Calculated properties

alpha-NaFeO2-type potassium bismuth disulfide, p-type carriers; r2SCAN with spin–orbit coupling (remark: The undoped crystal's own electrons and holes change the coefficient by 10 μV/K or more up to 10¹⁸ per cm³ at 900 K, and the second set's often at heavier doping and lower temperature too. Those values hang on the gap, and on giving electrons and holes the same relaxation time. r2SCAN usually makes a gap too narrow. HSE06 gives these bands a gap of 1.54 eV); 900 K Seebeck coefficient when doped to 1e+18 carriers per cubic centimeter: 676 μV K⁻¹; 900 K Seebeck coefficient when doped to 1e+19 carriers per cubic centimeter: 658 μV K⁻¹; 900 K Seebeck coefficient when doped to 1e+20 carriers per cubic centimeter: 462 μV K⁻¹; 900 K Seebeck coefficient when doped to 1e+21 carriers per cubic centimeter: 261 μV K⁻¹
MoPt (Pmma); PBEsol with spin–orbit coupling; superconducting pairing gap: 0.21 meV; spread in the pairing gap Δ: 51 %; London penetration length: 50 nm; coherence length ξ: 260 nm; renormalized Sommerfeld coefficient γ0(1 + λep): 6.3 mJ/(K² mol of formula units); density of states at the Fermi level for both spins: 0.90 per eV per atom
Zr2InN (P63/mmc); r2SCAN; Fermi-surface rms of the electron group velocity: 0.48 ×10⁶ m/s; ħω_ln: 21 meV; ħω̄_2: 30 meV; λ⟨ω²⟩: 370 meV²; phonon energy ħω where cumulative λ(ω) reaches λ/2: 21 meV; phonon cutoff energy: 64 meV
Bi2ZnMg2 (No. 72); r2SCAN+rVV10; 1D u_rms(Mg) at 298 K: 0.150 Å; 1D u_rms(Zn) at 298 K: 0.146 Å; 1D u_rms(Bi) at 298 K: 0.129 Å
Mg5Si2O8F2 (No. 14), negative charge carriers (e⁻); r2SCAN with spin–orbit coupling; 900 K Seebeck coefficient when doped to 1e+18 carriers per cubic centimeter: -533 μV K⁻¹; 900 K Seebeck coefficient when doped to 1e+19 carriers per cubic centimeter: -336 μV K⁻¹; 900 K Seebeck coefficient when doped to 1e+20 carriers per cubic centimeter: -155 μV K⁻¹
Cd(CH4N2S)2(SCN)2 (bis(thiourea) cadmium thiocyanate) (No. 2), negative charge carriers (e⁻); r2SCAN with spin–orbit coupling; 900 K Seebeck coefficient when doped to 1e+18 carriers per cubic centimeter: -760 μV K⁻¹; 900 K Seebeck coefficient when doped to 1e+19 carriers per cubic centimeter: -561 μV K⁻¹; 900 K Seebeck coefficient when doped to 1e+20 carriers per cubic centimeter: -363 μV K⁻¹; 900 K Seebeck coefficient when doped to 1e+21 carriers per cubic centimeter: -161 μV K⁻¹
GaInZnTe2Se2 (No. 1); r2SCAN and r2SCAN+rVV10 (remark: signs depend on the cell's orientation); Pockels tensor component r21: 0.64 pm/V; Pockels tensor component r11: -0.48 pm/V; Pockels tensor component r53: -0.46 pm/V; Pockels tensor component r62: 0.42 pm/V; Pockels tensor component r12: 0.37 pm/V; Pockels tensor component r33: 0.34 pm/V
ErTlP2Se6 (No. 4), at 300 K; r2SCAN+rVV10; lattice thermal conductivity (κl) along [100]: 0.83 W m⁻¹ K⁻¹; lattice thermal conductivity along [010]: 0.80 W m⁻¹ K⁻¹; lattice thermal conductivity along the c axis: 0.45 W m⁻¹ K⁻¹